Calculations on Pd3Cu7 in C2/m with DFT (LDA) (remark: doubtful: it includes the strain energy of another functional's geometry) yield an enthalpy of formation of -0.06 eV atom⁻¹.

With DFT-PBEsol, we obtain for tetragonal Co2OS in I-42d (remark: not the ground state; doubtful) an enthalpy of formation of -0.55 eV atom⁻¹.